{"formula": "strontium ruthenium cobalt oxide SrRuCoO6", "sg": "P312", "xc": "DFT-LDA", "maximum local spin moment [μB]": 0.000}
{"formula": "RhNi7", "sg": "Fm-3m", "xc": "DFT-LDA", "elastic constant C44 [GPa]": 157.8, "maximum local spin moment [μB]": 0.754, "magnetocrystalline anisotropy K per atom (K > 0 for an easy axis) [meV/atom]": 0.000, "K_MCA (> 0 for an easy axis) [MJ/m³]": 0.000, "orbital contribution to the magnetic moment of the most magnetic element [μB]": 0.044, "Poisson's ratio (Voigt–Reuss–Hill average)": 0.303}
{"formula": "cesium neptunium bromide Cs2NpBr6", "sg": "Fm-3m", "xc": "PBEsol+SOC", "remark": "not the ground state", "maximum local spin moment [μB]": 2.813, "max. abs. orbital moment on a single atom [μB]": 3.887}
{"formula": "C8H7ClO2Ru", "sg": "P-1", "xc": "DFT-LDA", "theoretical min. direct gap [eV]": 2.583}